Simulation summary

C10H16N2O3S4 [C2/c] by DD-r²SCANH => theoretical bandgap 5.13 eV
CaSnCd2O4 [Pmm2] by DFT-HSE06 => theoretical bandgap 1.89 eV